Computed values

Q: What does HSE06 (partly with r²SCAN force constants) + T-matrix and Boltzmann transport give for Pb on C's site in 4H-SiC (space group P63mc) (4H polytype, hexagonal (h) C site, neutral, 1e20 defects/cm³, averaged over directions) (remark: the same calculation in r2SCAN missed its lab check; from a small supercell, whose images affect the defect strongly)?
A: The lattice thermal conductivity reduction at 300 K is 73 % and the extra thermal resistivity at T = 300 K is 5.8 m K/kW.